## gas-phase dissociation GaMe(Me-amd)⁺ → Ga(Me-amd) + CH3⁺, Me-amd: N,N'-dimethylacetamidinato
ωB97M-V//ωB97X-D3(BJ) results
remark: not checked against measurements
dissociation energy at 0 K: 5.89 eV

## breakup of the loosely bound anionic complex CHF2CHF⁻ into free H⁻ and neutral CHF2CF in vacuum, parent molecule: 1,2,2-trifluoroethyl radical
ωB97M-V//ωB97X-D3(BJ) results
remark: not checked against measurements
dissociation energy at 0 K: 5.10 eV